{"compound": "Sn₂GaInCu₁₂", "space_group": "P-6m2", "method": "PBEsol", "mean atomic volume [Å^3/atom]": 13.4}
{"compound": "Pt₂HfTiSe₈", "space_group": "P2/m", "method": "r2SCAN+D3(BJ)", "mean atomic volume [Å^3/atom]": 22.9}